| Crystal | Space group | Method | Valence spin splitting [meV] | Valence spin splitting coefficient α [eV Å] | Conduction spin splitting [meV] | Conduction spin splitting coefficient α [eV Å] |
|---|---|---|---|---|---|---|
| K6Si2O7 | P21/c | r²SCAN + spin-orbit coupling | 0.00 | 0.00 | 0.00 | 0.00 |